Computed values

Within SevenNet-0 (machine-learned potential), BaMg2AuZn (I4mm) (remark: doubtful: it relaxed to a cell whose proportions differ from the given one's by over 8%) is found to have a bulk modulus B of 34 GPa.

InScN₂ (P4̄2₁m) (superlattice with a 2 + 2 repeat) was studied in B1WC, where its theoretical bandgap energy equals 2.57 eV.